r²SCAN+D3(BJ) predicts that a Ti-on-Hf substitution (TiHf) (site 2 of 3) in trigonal Hf3ZrTaS10 (space group P3m1, #156) (1/9 substitution) has a DOS within ~0.4 eV of E_F of 0.256 states/eV per atom.

MS2 predicts that a neutral Cu vacancy (VCu) (site 3 of 3) in trigonal NiCu3Al6 (space group P3m1, #156) (30-atom supercell) has a DOS within ~0.4 eV of E_F of 0.246 states/eV per atom.

HSE03 predicts that the trigonal CoAuAgSn2 (11-20) surface (space group P3m1, #156) (thickness t = 8.7 Å) (remark: doubtful: it includes the strain energy of another functional's geometry) has a surface formation energy of 0.04 J/m2.

r2SCAN gives the (001) surface of Ta4NbC4 (space group I4/m) (6.7 Å film) (remark: doubtful) a DOS within ~0.2 eV of E_F of 0.356 states/eV per atom.

PBEsol gives triclinic Ag2CdGeTe3S (space group P1, #1) an enthalpy of formation of -0.16 eV atom⁻¹.

LDA gives the orthorhombic PbCdSnTe3 (100) surface (space group Imm2, #44) (thickness t = 4.4 Å) (remark: doubtful) a calculated direct band gap of 1.423 eV.

r²SCAN+rVV10 gives a substitutional Cr impurity (CrAg) (site 2 of 2) in 4H-silver (1/36 substitution) a DOS within ~0.4 eV of E_F of 0.278 states/eV per atom, an electron spin polarization in an energy window around E_F of 3.14 %, a total spin moment per cell of 4.66 Bohr magnetons and a largest local spin magnetic moment μ_spin of 4.126 Bohr magnetons.

HSE06 gives a neutral Sc vacancy (5-fold site) in Sc5Se4 (space group I4/m) (27-atom cell) a DOS within ~0.4 eV of E_F of 0.623 states/eV per atom.

r2SCAN gives hexagonal NiSn3 (space group P63/m, #176) a V/N of 21.8 Å^3/atom.

vdW-DF-C09 predicts that a neutral As vacancy (VAs) in orthorhombic GaBAsSb (space group Pmm2, #25) (32-atom supercell) (remark: doubtful: a label or description may not fit the structure that was computed) has a DOS within ~0.4 eV of E_F of 0.131 states/eV per atom.

PBEsol predicts that the tetragonal CsRbCaCl4 (100) surface (space group I4mm, #107) (thickness t = 13.3 Å) has a VBM depth below vacuum of 6.12 eV.

HSE06 predicts that an As-on-Sb substitution (AsSb) (site 4 of 4) in rhombohedral InGa5Sb6 (space group R3, #146) (1/24 substitution) (remark: doubtful: it includes the strain energy of another functional's geometry) has a ΔE_sub of -0.10 eV.

r2SCAN gives a neutral Nb vacancy (VNb) (site 2 of 3) in triclinic Nb5C2 (space group P-1, #2) (28-atom supercell, C-rich conditions) an energy of formation of 3.27 eV.

PBEsol predicts that triclinic HfTa4Nb2C7 (space group P-1, #2) has a DOS within ~0.4 eV of E_F of 0.302 states/eV per atom.

MACE-MPA-0 (machine-learned potential) predicts that the monoclinic Sc5TiAs6 (010) surface (space group C2/m, #12) (thickness t = 11.4 Å) has a surface formation energy of 1.21 J/m2.

WC gives a neutral Cr vacancy (VCr) (4-fold site) in triclinic RbCrCl3 (space group P-1, #2) (relative to the pure elements, supercell of 30 atoms) (remark: not the ground state; doubtful: it includes the strain energy of another functional's geometry) an energy of formation of -0.62 eV.

MACE-MPA-0 (machine-learned potential) predicts that a neutral Ag vacancy in La5Ag2Zn (space group I4/mcm) (32-atom cell, from the pure elements) has an energy of formation of 0.85 eV.

PBEsol predicts that a neutral C interstitial (C_i) in rhombohedral Ca2Rh3Ni (space group R-3m, #166) (relative to the pure elements, supercell of 24 atoms) (remark: doubtful: the cell, or its vacuum, may be too small for this result) has an energy of formation of 0.48 eV.

PBEsol+SOC predicts that the rhombohedral PdNiCu2 (11-20) surface (space group R-3m, #166) (thickness t = 3.9 Å) has a DOS within ~0.2 eV of E_F of 0.973 states/eV per atom, a largest local spin magnetic moment μ_spin of 0.612 Bohr magnetons and a maximum absolute local orbital moment of 0.061 Bohr magnetons.

r2SCAN predicts that Cr substituting for V in Ta2VSi2 (space group P4/mbm) (1 in 6) (remark: doubtful: the cells may be in different spin or electronic states, so their differences needn't come from the stated change) has a ΔE_sub of 0.51 eV.

PBEsol predicts that the (110) surface of Ti3Nb2Ru5 (space group P4/mmm) (6.5 Å film) (remark: doubtful) has a DOS within ~0.2 eV of E_F of 0.752 states/eV per atom.

PBEsol+DMFT predicts that hexagonal IrNi5 (space group P-62m, #189) has a maximum PM-phase persistent d-shell moment of 0.287 Bohr magnetons, a largest instantaneous d-shell magnetic moment of 1.060 Bohr magnetons and a quasi-particle mass in units of the bare band mass of 1.753.

r2SCAN gives the rhombohedral FeCo3Ni3 (11-20) surface (space group R3m, #160) (thickness t = 3.7 Å) a DOS within ~0.2 eV of E_F of 0.839 states/eV per atom, an electron spin polarization in an energy window around E_F of -69.15 % and a largest local spin magnetic moment μ_spin of 3.223 Bohr magnetons.

HSE06 gives a neutral Ga vacancy in TiGaF5 (space group C2/c) (28-atom cell, from the pure elements) (remark: doubtful: it includes the strain energy of another functional's geometry) an energy of formation of 0.87 eV.